[DFT (LDA)] HgGaBr4 [P-1] (remark: doubtful: it includes the strain energy of another functional's geometry): heat of formation = -0.94 eV atom⁻¹
[DFT (r2SCAN)] MgSc2O [R-3m, rhombohedral]: average volume per atom = 17.2 Å³ per atom
[DFT (r2SCAN)] bcc Pt: N(E) within ~0.2 eV of E_F = 0.877 states/eV per atom, mean Fermi speed = 7.550 10⁵ m/s
[hybrid DFT (HSE06)] rock-salt BaO: average volume per atom = 21.1 Å³ per atom
[DFT (r2SCAN)] Au4InSb3 [Cmmm], -1.5% biaxial strain in the (010) plane: average volume per atom = 22.6 Å³ per atom
[revTPSS] ZrCo2As2 [P-3m1, trigonal]: N(E) within ~0.2 eV of E_F = 0.883 states/eV per atom
[DFT-PBEsol] Nb [Pm-3n]: bulk modulus B_0 = 176 GPa; vs lab value: Nb (Im-3m): bulk modulus 170.2 GPa (300 K)
[hybrid DFT (HSE06)] La2Sc4Bi2S [Cm, monoclinic]: N(E) within ~0.2 eV of E_F = 0.697 states/eV per atom
[hybrid DFT (HSE06)] PbZrO3 [Amm2, orthorhombic], +3% [100]/[010] shear strain: computed minimum direct energy gap = 3.975 eV, hole conductivity effective mass (directional harmonic mean) = 0.567 m_0, strain energy = 3.063 meV atom⁻¹, σ_shear = 2.242 GPa
[DFT-PBEsol] Ir3Co [C2/m, monoclinic], parallel (FM) spin order: computed E_g = 0.00 eV
[LAK] Sn8GePb7 [P-4], at 1 GPa: N(E) within ~0.4 eV of E_F = 0.141 states/eV per atom
[TASK] Rb4IrS4 [C2/m], on the lattice of Cs4IrS4: largest single-site spin moment (m_max) = 1.614 μB